Computed values

Compound & Case & Functional & Remark & Result \\
\hline
(0001) face of beta-Si3N4 bearing 6.0 chlorine atoms and 6.0 NH groups per square nanometer & etch step (*N)2(*NH)SiCl + HF(g) + NH3(g) → (*N)2SiClF + *NH2 + NH3(g) (HF breaking the Si-N back bond (to *NH), with NH3 as the proton's relay), 1.50 nm² cell & rev-vdW-DF2//r2SCAN+rVV10 & not checked against measurements & coadsorption energy E_coads of both reactant molecules (negative = bound) -0.93 eV \\
OH-covered m-HfO2(001) with 7.6 nm⁻² bridge-bonded OH & etch step *Hf + *OH + HF(g) + NH3(g) → *Hf-F + H2O(g) + NH3(g) (HF turning OH into H2O, with NH3 as the proton's relay), 1.06 nm² cell & HSE06-D3(BJ)//r2SCAN+rVV10 & not checked against measurements & coadsorption energy of the two molecules before reaction (negative = bound) -1.26 eV; energy change of reaction, separated reactants to products after desorption 0.48 eV; E_rxn at the best site found, isolated reactants to isolated products -0.40 eV \\